DFT results

Q: What does DFT (LDA) give for substitutional Mn on the Cu site (site 1 of 2) in enargite-type copper(I) tetrathiophosphate (on 1 of 12 sublattice sites)?
A: The net magnetic moment of the simulation cell (spin only) is 4 μB and the maximum local spin moment is 3.474 μB.

Q: What does MS0 give for substitutional Au on the Be site in beta-beryllium monoxide (on 1 of 32 sublattice sites)?
A: The net magnetic moment of the simulation cell (spin only) is 0.999 μB and the maximum local spin moment is 0.470 μB.

Q: What does optB88-vdW give for substitutional Ag on the Si site in C-type lutetium disilicate (on 1 of 6 sublattice sites)?
A: The net magnetic moment of the simulation cell (spin only) is 1 μB and the maximum local spin moment is 0.586 μB.

Task: estimate the DFT-PBEsol result for substitutional Au on the Ge site in rutile germanium(IV) oxide (P4<sub>2</sub>/mnm) (on 1 of 8 sublattice sites) (remark: doubtful).
Answer: net magnetic moment of the simulation cell (spin only) 0.500 μB and maximum local spin moment 0.204 μB